First-principles data

Crystal  Symmetry  Case  Theory  Remark  Result
CH7P7O4  Pc  -1% biaxial strain in the (100) plane  r2SCAN+D3(BJ)  -  cell volume per atom 14.2 Å^3/atom
trigonal Ca2PdAu3Cd2  P3m1  -  LAK  doubtful: it includes the strain energy of another functional's geometry  enthalpy of formation -0.58 eV per atom
orthorhombic WMn2AlB4  Pmmm  on the lattice of CrMn2AlB4  DFT-PBEsol  -  longitudinal wave velocity of the polycrystalline aggregate 8.109 km/s; polycrystalline transverse sound velocity 4.549 km/s; Debye temperature from elastic wave velocities 745.2 K
trigonal Ba3CaSn2O8  P-3m1  -  rigid-ion Morse (force field)  without LO-TO splitting  highest optical phonon frequency at Γ 836 1/cm